Computed values

Formula, Symmetry, System, Functional, Work function [eV]
ZrMoN2 (zirconium molybdenum nitride), Pnma, "(010) slab, 7.6 Å thick film", vdW-DF3-opt2, 4.04
CaPtAl intermetallic, Pbcm, "(010) slab, 15.1 Å thick film", BEEF-vdW, 3.58
CaSn4Se6 (calcium tin selenide), -, "(100)-oriented film, with a thickness of about 9 Å, orientation given in the ordered crystal's own axes", HSE06, 4.92
HfTaSi (hafnium tantalum silicide), P4/nmm, "(100) slab, 7.6 Å thick film", r2SCAN+SOC, 4.20
Fe5Ga intermetallic, C2/m, "(010) slab, 8.0 Å thick film", r2SCAN, 4.72
Nb3V5 intermetallic, Cmmm, "(100) slab, 7.8 Å thick film", r2SCAN, 3.68
Sc4RuZn intermetallic, P4/mmm, "(110) slab, 9.1 Å thick film", optB88-vdW, 3.02
Ni3AuInBi intermetallic, P3m1, "(11-20) slab, 6.6 Å thick film", r2SCAN+rVV10, 4.54